First-principles data

## Ba2MnWO6 (I4/mmm), Ta substituting for W, 1 in 4
HSE results
remark: not the ground state
calculated energy gap between occupied and unoccupied states: 0.000 eV
cell spin magnetic moment: 19 μB
maximum atom-resolved spin moment: 4.466 μB

## Cd6SSe5 (P31m), neutral S_Se (site 1 of 2), periodic cell with 36 atoms
HISS+SOC results
calculated largest energy gap near the Fermi level: 1.954 eV
calculated energy gap between occupied and unoccupied states: 1.954 eV

## La6IrCo (R-3), (10-10) surface, 5.9 Å film
r²SCAN results
density of electronic states g(E) within roughly 0.2 eV on either side of the Fermi level: 1.077 states/eV per atom

## CaCuSi2 (Cmcm)
HISS results
volume per atom: 18.4 Å³/atom

## Pb7SSe4Te2 (Fmm2), Al substituting for Pb (site 3 of 7), 1 in 14
HSE results
calculated energy gap between occupied and unoccupied states: 0.000 eV

## Al5FeMn4 (P4/mmm)
GGA-PBEsol results
density of electronic states g(E) within roughly 0.4 eV on either side of the Fermi level: 0.768 states/eV per atom
spin polarization around the Fermi energy: -17.97 %
maximum atom-resolved spin moment: 2.287 μB

## NbRhO4 (I4_1md), (110) surface, film thickness 11.9 Å
WC results
calculated bandgap energy: 0.40 eV

## RbLaSiC4N8 (I-4), neutral N vacancy (3-fold site), 30-atom cell
r²SCAN results
cell spin magnetic moment: 1 μB
maximum atom-resolved spin moment: 0.190 μB

## Ga4N3As (Pm), neutral V_Ga (site 2 of 4), 32-atom cell, μ_i = μ_i(pure element)
r²SCAN results
E_form: 2.71 eV

## FeNa2Br4 (Cmmm)
TASK results
remark: doubtful
calculated largest energy gap near the Fermi level: 1.704 eV

## HfTiNiSi2 (I-4m2), (100) surface, 9.5 Å film
GGA-PBEsol results
vacuum work function: 4.08 eV

## PtEuGe3 (I4mm), (100) surface, film thickness 8.9 Å
r²SCAN results
remark: doubtful: it includes the strain energy of another functional's geometry
surface energy γ: 0.80 J m-2

## Zn2AuPt3 (P4/mmm), neutral V_Pt (next to 4 Pt and 8 Zn), periodic cell with 24 atoms
HSE results
density of electronic states g(E) within roughly 0.4 eV on either side of the Fermi level: 0.258 states/eV per atom

## PtSrO3 (Cmcm)
GGA-PBEsol results
volume per atom: 12.3 Å³/atom

## Sc2MnS4 (I41/amd), In substituting for Sc, 1 in 8
GGA-PBEsol results
remark: not the ground state
cell spin magnetic moment: 20 μB
maximum atom-resolved spin moment: 4.097 μB

## Pd3Ni4Ge4 (Imm2), Sb substituting for Ge (9-fold site), 1 in 12
HSE03 results
density of electronic states g(E) within roughly 0.4 eV on either side of the Fermi level: 0.315 states/eV per atom